Within HSE06, As3 La1 Li6 (space group No. 166) is found to have a calculated least direct gap of 1.46 eV, a density of 3.93 g/cm³ and an energy above competing phases of 10 meV/atom.
In2 Mo1 O6 (space group No. 60) was studied in Meep, on r²SCAN with the gap of HSE06, where its wire-grid extinction ratio at 248 nm equals 34.3 dB and its wire-grid transmittance at 248 nm equals 44 %.